First-principles data

## SrZrPd4Si4 in P4mm
r2SCAN+rVV10 results
DOS near E_F (about ±0.2 eV): 0.502 states/eV per atom

## rock-salt SnSb in Fm-3m, +3% biaxial strain in the (001) plane
GGA-PBEsol results
DOS near E_F (about ±0.2 eV): 0.501 states/eV per atom
mean magnitude of the group velocity on the Fermi surface: 12.41 10⁵ m/s
energy relative to the unstrained structure: 21.09 meV atom⁻¹
mean in-plane stress σ_∥ (positive = tensile): 3.886 GPa